Calculated properties

| Formula | Space group | Method | DD-r²SCANH Eg(min. direct) − Eg(fundamental) [eV] |
|---|---|---|---|
| berlinite (AlPO4) | P3121 | DD-r2SCANH | 0.09 |
| Mg2NbN3 | Ama2 | DD-r2SCANH with spin-orbit coupling | 0.00 |